First-principles data

Formula, Space group, System, Functional, Remark, Result
transition state for the gas-phase protolysis reaction GaHF2 + H2 → GaH2F + HF, -, singlet path, ωB97X-D3(BJ), -, abs(ν_imag) 1082 cm-1; r(Ga–H) for the extra bond linking the two reactants 1.84 angstrom; Mayer bond order of the additional Ga–H bond between the two reactants 0.19; Hirshfeld fragment charge (first reactant) -0.04 e
BP, F-43m, "Mn on B's site at the B core of the 30° Shockley partial, Burgers vector 1/6⟨112⟩, line along ⟨110⟩, glide plane (111), core structure: glide set, with its core atoms paired along the line, one defect per 12.8 Å of line", r2SCAN meta-GGA, -, "shortest bond length of Mn at the dislocation core in the 0 charge state 2.10 angstrom; Löwdin charge on Mn at the dislocation core in charge state 0 0.94 e; Hirshfeld μ(Mn), core site, charge state 0 3.47 Bohr magnetons; lowest-energy site to core center distance (q = 0) 2.3 angstrom; excess Voronoi volume of its most stable site in the clean dislocation core, for charge state 0 3.5 %"
clean InP (110) facet, -, "reaction Te (adatom) + P (top layer) → Te (top layer) + P (adatom) (incorporation of an adatom), 1.47 nm² cell", ωB97M-V//r2SCAN+rVV10, not checked against measurements, E_incorp (negative if energetically favourable) 0.26 eV
gaseous YEtCl2, -, name: dichloro(ethyl)yttrium, binary-encounter-Bethe (BEB) theory on G0W0 levels//ωB97X-D3(BJ), not checked against measurements, "kiz (Maxwellian, Te = 2 eV) 5.3e-16 m³/s; kiz (Maxwellian, Te = 3 eV) 4.3e-15 m³/s; kiz (Maxwellian, Te = 5 eV) 2.7e-14 m³/s; kiz (Maxwellian, Te = 10 eV) 1.3e-13 m³/s"
H interstitial near the Al2SiO5/GaN(0001) interface, -, "1.8 Å into the amorphous Al2SiO5 from interface 1, the Ga face, (0001), of GaN against Al2SiO5, bonded to 1 O at charge +1, bonded to 1 Si at charge -1, Fermi level at the VBM of GaN, against H2 molecules", HISS, "one site in one model; the H stays a proton, with its electrons on the stack's own atoms; not checked against measurements", formation energy of the defect with charge q = 0 2.04 eV
the reaction Rh(EtCp)(CO)2* + O* → Rh(CO)2* + cyclo[C(CH2CH3)(O)CHCHCHCH]* on Rh(111) precovered with 7.6 O per nm², -, 1.57 nm² cell, rev-vdW-DF2, "this method missed its lab check on clean surfaces' barriers; the layer rearranges into a higher form than its reference, and a lower one may exist; the layer has a lower arrangement that the search missed; the barrier may be too high, as the path starts above the reactants' lowest state; the search may have missed a lower arrangement of the layer; the path may rise further; the barrier may be too low, as DFT didn't follow the whole path; a lower path may have been missed; only an estimate, as no saddle converged", activation energy relative to the separately adsorbed reactants 2.96 eV
Ni(dmap)2 adsorbed on Al/Ni-terminated NiAl(110) precovered with 1.8 CH3CH(CH2)CH3 per nm², -, "1.64 nm² cell, dmap: 1-dimethylamino-2-propoxide", optB88-vdW//rev-vdW-DF2, the same calculation in rev-vdW-DF2 missed its lab check on clean surfaces, adsorption energy E_ads (negative = bound) -2.67 eV; ΔΔE_ads vs. clean surface (positive = weaker binding) -0.34 eV
beta-Ga2O3, C2/m, "Mo on Ga's site, charge +2, spin 1/2, on the Ga site with 6 O at a mean 2.00 Å, about Cs symmetry, nucleus: Ga with 4 O at 1.82 to 1.91 Å, 3.52 Å from the atom with the most spin, mean of 2 alike", r2SCAN on HSE06 geometries, the isotropic part lacks core polarization; in a test radical the isotropic part was over 25% off the all-electron value, ⁶⁹Ga isotropic hyperfine coupling 11.3 MHz; dipolar hyperfine coupling T(⁶⁹Ga) (A∥ = A_iso + 2T) 0.81 MHz